{"compound": "Hf2MoSiC4", "space_group": "P3m1", "method": "HSE", "mean atomic volume [Å³ per atom]": 13.6}
{"compound": "BeMg4Se2Te3", "space_group": "#44", "method": "GGA-PBEsol", "formation enthalpy [eV/atom]": -0.85}
{"compound": "Li2MgCdAs2", "space_group": "P-4m2", "method": "r²SCAN", "electron band mass [m_e]": 0.13}
{"compound": "ZrVAl2", "space_group": "I4/mmm", "system": "on the lattice of TiVAl2", "method": "WC", "mean density of states in a window of roughly ±0.2 eV centred on E_F [states/eV per atom]": 0.599, "mean carrier speed at the Fermi energy [10⁵ m/s]": 3.949}
{"compound": "GaPtV", "space_group": "#216", "method": "DFT-LDA", "incompressibility [GPa]": 187}
{"compound": "Al2S2BrI", "space_group": "Pmm2", "method": "SG4", "remark": "doubtful", "electron band mass [m_e]": 0.42}
{"compound": "ordered LiHgP0.5Sb0.5", "space_group": "#160", "system": "-1% axial strain in the [1-100] direction", "method": "GGA-PBEsol", "mean atomic volume [Å³ per atom]": 21.3}
{"compound": "Ga2IrRuLu", "space_group": "#119", "method": "SOGGA", "formation enthalpy [eV/atom]": -0.47}
{"compound": "ordered LiMg0.5Cd0.5P", "space_group": "#115", "method": "HSE", "theoretical minimum direct energy gap [eV]": 2.261}
{"compound": "Sb3Al2AsN2P2", "space_group": "#8", "method": "vdW-DF-cx", "mean density of states in a window of roughly ±0.2 eV centred on E_F [states/eV per atom]": 0.102}
{"compound": "Ga4InN2As3", "space_group": "#160", "system": "at 3 GPa", "method": "DFT-LDA", "theoretical band gap [eV]": 0.00}
{"compound": "CdMg2CaO4", "space_group": "#65", "method": "GGA-PBEsol", "formation enthalpy [eV/atom]": -2.28}
{"compound": "In3BiPt", "space_group": "Cm", "method": "HSE", "mean density of states in a window of roughly ±0.4 eV centred on E_F [states/eV per atom]": 0.376}
{"compound": "InZnZrHf", "space_group": "#99", "method": "HSE03", "remark": "without LO-TO splitting", "highest optical phonon frequency at Γ [cm⁻¹]": 188}
{"compound": "N2S3O", "space_group": "#9", "system": "at 2 GPa", "method": "r2SCAN+D3(BJ)", "maximum first-shell bond length around nitrogen [Å]": 1.631, "(V − V_0)/V_0 [%]": -10.89}
{"compound": "ordered Ge0.5Sn0.5Se", "space_group": "#123", "method": "r²SCAN", "formation enthalpy [eV/atom]": -0.24}